Computed values

Formula, Symmetry, Case, Functional, Workfunction [eV]
orthorhombic HfIrCu, Cmcm, (021) face, r²SCAN, 3.57